Simulation summary

Calculations on [Pd(OH)5(H2O)]⁻(aq) (octahedral, S = 0) with B3LYP-D4/C-PCM with no outer waters yield a smallest Pd–O bond length to a hydroxido ligand of 1.942 Å, a longest Pd–OH bond length of 2.004 Å and a palladium–water bond length of 2.124 Å.